Computed values

compound	space group	case	functional	remark	cell volume per atom [Å³/atom]
Ge8Si7C	R3m	-	PBEsol	-	20.2
hexagonal ScAuAl	#190	-1.6% equibiaxial strain in (10-10)	r2SCAN	doubtful	18.1